Calculated properties

formula	symmetry	system	method	remark	result
monoclinic ZrO2	P21/c	N on O's site, on the O site with 3 Zr neighbours at a mean 2.09 Å, net spin 1 μB at charge +2 and 0 μB at charge +1, in a metastable form at charge +2	HSE06 hybrid DFT	one charge is never the lowest (negative U); such values missed their lab check	lattice relaxation energy in charge state +2, starting from the relaxed structure of charge state +1 1.30 eV; mean number of phonons emitted (Huang–Rhys factor) on relaxing in charge state +2 from the charge +1 geometry 26; effective harmonic phonon energy of the q = +2 potential energy curve in the +2/+1 configuration coordinate diagram 44 meV; lattice relaxation energy in charge state +1, starting from the relaxed structure of charge state +2 1.32 eV; mean number of phonons emitted (Huang–Rhys factor) on relaxing in charge state +1 from the charge +2 geometry 26; effective harmonic phonon energy of the q = +1 potential energy curve in the +2/+1 configuration coordinate diagram 45 meV
wurtzite GaN	-	B atom occupying a Ga lattice site paired with a Li atom occupying a Ga lattice site, total magnetic moment 0 μB for q = 0 and 1 μB for q = -1	DD-r2SCAN	the same atoms are lower as another defect; a lower electronic state was found; such values missed their lab check	lattice relaxation energy in charge state 0, starting from the relaxed structure of charge state -1 1.15 eV
α-cristobalite SiO₂(101) surface with 4.9 single silanol groups/nm²	-	reaction Zn-O-H* + ZnEt2 → Zn-O-ZnEt* + C2H6 (next cycle's ligand exchange; following O-H* + ZnMe2 → O-ZnMe* + CH4 and then O-ZnMe* + H2O → O-Zn(OH)* + CH4; the grafted Zn is bonded to one O and one OH of the surface), simulation box cross-sectional area: 1.63 nm2	r2SCAN+rVV10	the reference surface relaxed to a lower form; charges from the smooth valence density	Bader atomic charge on the reacting O centre at the saddle point -1.21 e; Bader atomic charge on the reacting H centre at the saddle point 0.43 e; Bader atomic charge on the reacting Zn centre at the saddle point 0.94 e; Bader atomic charge on the reacting C centre at the saddle point -0.37 e
pristine (10-10) facet of β-phase Si₃N₄	-	surface N atom (bonded to 4 Si; 1.9 Å below the adsorbate-free surface's top heavy atom; one of 3 alike) beside intact adsorbed HNMe2, 0.76 nm⁻² coverage	HSE06 ΔSCF on r2SCAN+rVV10 geometries	its lab check passed, but had no case like this; a bond of the surface opens	N 1s BE (vs. E_vac of the adsorbate-free surface, one-point calibration to experiment) 404.22 eV; nitrogen 1s core-electron binding energy shift (ΔCEBE) from the same level in the substrate 0.64 eV
Si dangling bond (backed by two Si and one O) with added NH2 near the interface of HfO2/SiO2 on Si(001)	-	0.5 Å deep in Si, interface 4, bottom Si(001)/SiO₂ interface	HSE06 hybrid DFT	one site in one model; the site was built around H, so may be tight; a lower structure may be missing; its depth differs with its charge; not checked against measurements	passivation reaction energy (negative if exothermic) exchanging atoms with N₂ molecules and H₂ molecules at a Fermi level at mid-gap of Si -2.79 eV; reaction energy for passivation by NH₃ with release of 1/2 H₂ (E_F at Si mid-gap, negative = exothermic) -1.68 eV
transition state of the gas-phase addition Mo((CH3)3CN)2(N(CH3)2)2 + BH3 → MoH(BH2NC(CH3)3)((CH3)3CN)(N(CH3)2)2	-	step 2 of the 2-step path with 2S+1 = 1	ωB97X-D3(BJ)	-	distance between the B and H atoms whose bond is broken in the reaction 2.02 Å; B-H Mayer bond order (bond broken by the reaction) 0.14; Mo–H separation for the bond created by the reaction 1.73 Å; Mayer bond order (MBO) of the Mo–H bond created during the reaction 0.78; B–N separation for the bond created by the reaction 1.41 Å; Mayer bond order (MBO) of the B–N bond created during the reaction 1.21
zinc-blende ZnS	-	N atom occupying a S lattice site, total magnetic moment 1 μB for q = 0 and 0 μB for q = -1	DD-r2SCAN	one vibration describes it poorly; such values missed their lab check	effective harmonic phonon energy of the q = 0 potential energy curve in the 0/-1 configuration coordinate diagram 11 meV; mean number of phonons emitted (Huang–Rhys factor) on relaxing in charge state -1 from the charge 0 geometry 50; effective harmonic phonon energy of the q = -1 potential energy curve in the 0/-1 configuration coordinate diagram 38 meV; PL band width W(0 K) for electron capture by the 0 state 0.32 eV
alpha-Al₂O₃	-	Ga atom occupying an Al lattice site paired with a La atom occupying an Al lattice site, charge -1, spin 1/2, about C1 symmetry, nucleus: O with 2 Al at 1.79 to 1.90 Å, 1 Ga at 2.12 Å and 1 La at 2.13 Å, 2.12 Å from the atom with the most spin	DD-PBE0 on HSE06 geometries	this charge is never the stable one	isotropic hyperfine interaction with the oxygen-17 nucleus -40.7 MHz; uniaxial hyperfine constant b of the oxygen-17 nucleus (A∥ = a + 2b) -6.98 MHz; electric quadrupole interaction constant eQV_zz/h of O-17 3.75 MHz; N↑ − N↓ in the atom's Voronoi cell 0.046 electrons
otherwise H-covered Si(001)-2×1 with unrebonded SB steps	-	reaction SbH3(g) → SbH2* + H* (dissociative adsorption) at two neighbouring atoms of a step's edge (bare Si and bare Si), 4.73 nm² cell	r2SCAN+rVV10	not checked against measurements; a structure isn't fully relaxed; its electronic state is in doubt	E_ads before reaction (negative = bound) -0.36 eV
reaction of Ti(CH₃O)₂Cl₂ with CH₃OH to form Ti(CH₃O)₃Cl and HCl in the gas phase	-	-	ωB97X-D3(BJ)	-	bond length r(Ti–Cl) (reactant 1, reacting bond) 2.21 Å; Mayer bond order of the first reactant's reacting titanium–chlorine bond 1.03; first reactant's Hirshfeld charge on titanium 0.55 e; second reactant's reacting H–O bond length 0.96 Å; Mayer bond order (MBO) of the reactive H–O bond in the second reactant 0.98
clean Cu(100) surface	-	surface Cu atom (bonded to 9 Cu, and to N of the adsorbate; 0.3 Å above the adsorbate-free surface's top heavy atom; one of 2 alike) beside intact adsorbed HfCp(NMe2)3, 0.99 nm⁻² coverage	r2SCAN on r2SCAN+rVV10 geometries	-	initial-state Bader charge of Cu (no core hole) 0.12 e; final-state partial charge on Cu from Bader analysis, including the charge of the core hole 0.60 e
the transition state for diffusion of O into the Co/Si-terminated CoSi2(110) surface	-	the most weakly bound atom of an adsorbed layer of 9.9 O atoms/nm² (8 per cell), with the others left on the surface, between its most stable site on the surface and that up to 2.15 Å deep	rev-vdW-DF2	the saddle leads to a state with a displaced host atom	O local-mode frequency, lower of two normal to the migration path, host frozen 350 cm^-1; higher frequency of the two O modes orthogonal to the reaction coordinate in a rigid host 600 cm^-1